r2SCAN+rVV10 predicts that the (103) facet of CdIn₂Se₄ [I4̄2m] has a γ_surf of 0.6 J/m².
r2SCAN meta-GGA gives the (100) facet of Ge₄Sc₂Ta₃ [P2₁/c] a γ_surf of 1.6 J/m².
r2SCAN+rVV10 gives the (211) facet of In₂P₄SnZn [I4̄] a γ_surf of 0.9 J/m².
r2SCAN+rVV10 predicts that the (110) facet of Ba₂S₈Zr₃ [C2/m] has a γ_surf of 0.5 J/m².
r2SCAN+rVV10 gives the (111) facet of F₄₈Mo₇Te [Im3̄m] a γ_surf of 0.0 J/m².
r2SCAN meta-GGA predicts that the (210) facet of Cu₄HfMg [F4̄3m] has a γ_surf of 1.9 J/m².
r2SCAN meta-GGA predicts that the (112̄) facet of CsO₈SmW₂ [C2/c] has a γ_surf of 0.6 J/m².
r2SCAN+rVV10 gives the (11-20) surface of ZnBeS2 [R3m] a γ_surf of 0.7 J/m².